First-principles data

amorphous hydrogenated silicon carbonitride (a-SiCN:H) containing 39 at.% hydrogen (Si36N22C28H54 model), reaction Si-C + HBr → Si-Br + H-C of one molecule with one Si-C bond, at one 1.89 Å bond picked for a low transition state, with the attacked Si bonded to 1 H, 2 N and 1 C, and the leaving C to 1 H and 3 Si at angles of 99°, 112° and 124° to the bond, in the product | r2SCAN+rVV10 (remark: the glass is a bond-switching model) | Bader effective charge of the Si being attacked 2.84 e | Bader charge q(C) of the leaving atom -1.33 e | Bader charge of the molecule-derived Br -0.70 e | AIM charge on the hydrogen atom being transferred -0.02 e